r²SCAN with spin–orbit coupling gives CaPdO$_3$ in #182 a bandgap (r2SCAN, SOC included) of 1.96 eV. Experiment gives Si (phase not stated) a band gap of 1.12 eV (near room temperature). r²SCAN with spin–orbit coupling gives Si (elemental silicon) in #17 a bandgap (r2SCAN, SOC included) of 1.04 eV. r²SCAN with spin–orbit coupling predicts that RbLiMgPo2 in I-4m2 has a bandgap (r2SCAN, SOC included) of 1.37 eV. Measurements on NaSbO3 (ilmenite, R-3) find a band gap of 3.6 eV. r²SCAN with spin–orbit coupling gives perovskite sodium metaantimonate in #62 a bandgap (r2SCAN, SOC included) of 2.12 eV. r²SCAN with spin–orbit coupling gives LiCa$_4$B$_3$N$_6$ in #229 a bandgap (r2SCAN, SOC included) of 2.73 eV. r²SCAN with spin–orbit coupling gives Ag$_6$Se$_2$ClF in #146 a bandgap (r2SCAN, SOC included) of 0.60 eV. As measured, SrTaO2N (perovskite, I4/mcm) has an optical gap of 2.1 eV (powder, from absorption onset wavelength, diffuse reflectance). r²SCAN with spin–orbit coupling predicts that SrTaO$_2$N (strontium tantalum oxynitride) in #7 has a bandgap (r2SCAN, SOC included) of 1.91 eV. r²SCAN with spin–orbit coupling predicts that Pb$_6$O(BO$_3$)$_3$F in #57 has a bandgap (r2SCAN, SOC included) of 3.11 eV. r²SCAN with spin–orbit coupling predicts that Ca$_2$AgBiS$_4$ in #42 has a bandgap (r2SCAN, SOC included) of 0.26 eV. r²SCAN with spin–orbit coupling predicts that ZnPdP2O7 in Imma has a bandgap (r2SCAN, SOC included) of 0.47 eV. r²SCAN with spin–orbit coupling predicts that Au1 Br2 Cs1 in R-3m has a bandgap (r2SCAN, SOC included) of 3.37 eV. r²SCAN with spin–orbit coupling gives CsRbGeTeS$_2$ in #12 a bandgap (r2SCAN, SOC included) of 1.89 eV. r²SCAN with spin–orbit coupling gives Cs8As2Se in Immm a bandgap (r2SCAN, SOC included) of 0.74 eV. r²SCAN with spin–orbit coupling predicts that Na$_6$Ge$_2$Se$_7$ in #15 has a bandgap (r2SCAN, SOC included) of 2.14 eV. r²SCAN with spin–orbit coupling gives Ra$_3$SrBi$_2$O$_9$ in #164 a bandgap (r2SCAN, SOC included) of 0.47 eV. r²SCAN with spin–orbit coupling gives Fr$_2$SCl$_6$ in #225 a bandgap (r2SCAN, SOC included) of 2.47 eV.